compound  space group  system  method  remark  result
lithium peroxide  P4$_2$/mnm, No. 136  neutral O vacancy, Li-rich environment, 32 atoms per supercell  DFT-PBEsol  -  ΔE$_f$ -2.13 eV
Au$_5$Ag$_2$Cu(100) surface  I4/mmm, No. 139  6.0 Å slab  DFT-HSE06  -  calculated energy gap 0.00 eV
Au$_3$Ag  Pmm2, No. 25  -  DFT-PBEsol  -  electronic density of states near the Fermi level (within about 0.4 eV) 0.277 states/eV per atom
NbV$_5$IrAu  Pmm2, No. 25  -  DFT-PBEsol  -  polycrystalline longitudinal sound velocity 5.806 km/s; transverse sound velocity v$_t$ of the polycrystalline aggregate 3.064 km/s; Θ$_D$ (elastic) 421.5 K
La2Pd3AuSb4  C222  As substituting for Sb (site 2 of 3), 1 in 12  r²SCAN+SOC  doubtful: it includes the strain energy of another functional's geometry  ΔE$_{sub}$ -0.16 eV
Mg4La2IrCu  Amm2  neutral Mg vacancy (next to 1 Cu, 2 Ir, 5 La and 4 Mg), 24-atom cell  r²SCAN+SOC  -  electronic density of states near the Fermi level (within about 0.4 eV) 0.618 states/eV per atom
Hf$_3$GaN  Cmcm, No. 63  -  DFT-PBEsol  without LO-TO splitting  maximum zone-center phonon frequency (no LO-TO splitting) 557 cm-1
Ta$_3$TiC$_4$  -  (11-20)-oriented film, around 8 Å thick, {110} surface in the parent cubic setting, substitutional W on the outermost Ta sites  DFT-PBEsol  -  electronic density of states near the Fermi level (within about 0.2 eV) 0.470 states/eV per atom
thallium tin trichloride  P-1, No. 2  neutral Kr interstitial, 30 atoms per supercell  DFT-HSE06  -  calculated widest DOS gap near the Fermi level E$_F$ 3.147 eV; calculated electronic gap between occupied and empty levels 3.147 eV
SrAg$_2$Zn  R-3m, No. 166  neutral Zn vacancy, 32 atoms per supercell, pure elements as reference  SevenNet-0 (machine-learned potential)  -  ΔE$_f$ 0.86 eV
InSiS$_3$  -  neutral In vacancy in a sheet, 30 atoms per supercell  DFT-r2SCAN  doubtful  E$_{vac}$ − E$_F$ 5.63 eV
Sn$_2$GeSe$_3$(11-20) surface  P3m1, No. 156  4.1 Å slab  DFT-HSE06  -  calculated energy gap 1.60 eV
LaAg$_3$Sb$_2$(10-10) surface  P-3m1, No. 164  16.0 Å slab  PBEsol+D3  -  E$_{vac}$ − E$_F$ 4.08 eV
Heusler TiCo$_2$Sn(110) surface  -  6.4 Å slab  DFT-PBEsol  doubtful  spin polarization near E$_F$ -0.06 %
Zr$_2$CoNiSb$_2$(110) surface  I-42d, No. 122  6.4 Å slab  DFT-PBEsol  -  calculated energy gap 0.00 eV
HfNb$_2$Al$_2$  P4/mbm, No. 127  -  HISS  -  electronic density of states near the Fermi level (within about 0.4 eV) 0.462 states/eV per atom
Ni$_4$GeSi$_3$  Cmc2$_1$, No. 36  -  SCAN+rVV10  doubtful: it includes the strain energy of another functional's geometry  ΔE$_f$ -0.47 eV per atom
HfPd$_4$Zn$_5$(101) surface  P4/mmm, No. 123  12.1 Å slab  N12  -  electronic density of states near the Fermi level (within about 0.2 eV) 0.441 states/eV per atom
NbMoSn2S8  Pmm2  Ti substituting for Sn (site 2 of 2), 1 in 4  rVV10  -  ΔE$_{sub}$ -2.84 eV
Mg$_2$SeI$_2$  R-3m, No. 166  atomically thin sheet, 3-layer slab  rMS-RPBEl  -  calculated minimum direct energy gap 3.580 eV
Ba5AgZn4  P4/mmm  -  PET-OMat-S (machine-learned potential)  -  elastic constant C$_{44}$ 14.66 GPa; polycrystalline Poisson's ratio ν (Hill average) 0.231; polycrystalline longitudinal sound velocity 2.810 km/s; transverse sound velocity v$_t$ of the polycrystalline aggregate 1.661 km/s; Θ$_D$ (elastic) 167.3 K
Hf$_4$AuSnN$_2$(11-20) surface  P-6m2, No. 187  6.5 Å slab  DFT-r2SCAN  -  surface energy per unit area 1.75 J/m2
LuYO$_4$(010) surface  Cm, No. 8  5.4 Å slab  DFT-HSE06  -  calculated energy gap 3.42 eV
Ba$_2$Bi$_2$Se$_5$  P-3m1, No. 164  As on the Se site (next to 3 Bi), on 1 of 20 sublattice sites  r²SCAN+D3(BJ)  -  ΔE$_{sub}$ 1.68 eV
Pb$_4$SnSeTe$_4$(11-20) surface  R-3m, No. 166  9.0 Å slab  optB88-vdW  -  EA 3.87 eV
HfTi$_3$C$_2$Se$_2$  P3m1, No. 156  B on the C site (next to 3 Hf and 3 Ti), on 1 of 8 sublattice sites  DFT-r2SCAN  -  ΔE$_{sub}$ 0.68 eV
Rh$_2$Ir$_3$Pt$_3$  C222, No. 21  -  DFT-PBEsol  -  polycrystalline longitudinal sound velocity 5.252 km/s; transverse sound velocity v$_t$ of the polycrystalline aggregate 2.886 km/s; Θ$_D$ (elastic) 395.1 K
HfZrW4  F-43m  -  DFT (LDA)  -  electronic density of states near the Fermi level (within about 0.4 eV) 0.468 states/eV per atom
Ir$_2$Co$_3$  P-6m2, No. 187  -  DFT-PBEsol  -  electronic density of states near the Fermi level (within about 0.4 eV) 1.251 states/eV per atom; spin polarization near E$_F$ -2.28 %; maximum spin magnetic moment on a single atom 1.740 μB
YRhPtSi$_2$  P4/nmm, No. 129  -  WC  -  electronic density of states near the Fermi level (within about 0.4 eV) 0.376 states/eV per atom
Pb$_6$Se$_5$Te(010) surface  C2/m, No. 12  13.1 Å slab  GAM  -  EA 3.51 eV
MoOBr$_4$  I4, No. 79  N on the O site, on 1 of 5 sublattice sites  DFT-HSE06  -  calculated widest DOS gap near the Fermi level E$_F$ 1.163 eV; calculated electronic gap between occupied and empty levels 0.000 eV